According to PBEsol+D3(BJ), BaAgSn [P4/nmm] (remark: doubtful: it includes the strain energy of another functional's geometry) has an E_f of -0.5 eV/atom.

According to DFT-HSE06, HfSnS4 [Pnc2] has a V/N of 22 A^3/atom.

At the DFT-HSE06 level, fluorite-type PtSn2 [Fm-3m] shows a computed bandgap energy of 0.0 eV.

According to r²SCAN+rVV10, Pt3Ag [P4/mmm] has an E_f of 0.0 eV/atom.

At the r²SCAN+D3(BJ) level, TiPtS2Se2 [P-3m1] (under 6 GPa) shows a V/N of 18 A^3/atom.

According to DFT-r2SCAN, SrCa2LaIr [P4/mmm] has a computed bandgap energy of 0.0 eV.

At the DFT-PBEsol level, FeRhPt4 [Amm2] shows an E_f of -0.1 eV/atom.

At the DFT-PBEsol level, La5Ag [P4/mmm] shows an elastic stiffness c33 of 43.29 GPa, an elastic stiffness c44 of 27.63 GPa, a Poisson's ratio from the Hill-averaged bulk and shear moduli of 0.247, a polycrystalline longitudinal elastic wave velocity v_l of 2.826 km s⁻¹, an isotropic aggregate V_S of 1.639 km s⁻¹ and an elastic-constant Debye temperature T_D of 172.3 K.

At the DFT (LDA) level, Na2MgZrTe4 [P2/m] shows a V/N of 27 A^3/atom.

At the G0W0+BSE level, K2MoF5 [P4/mmm] (remark: not the ground state) shows a binding energy of the lowest Q = 0 exciton of 4.337 eV.

According to TM, AlB2-type zirconium boride [P6/mmm] has an E_f of -1.1 eV/atom. In the lab, ZrB2 (P6/mmm) shows a formation enthalpy of -322.59 kJ/mol (298 K).

According to rev-vdW-DF2, Mo6GaSi [Pm-3] has an E_f of -0.2 eV/atom.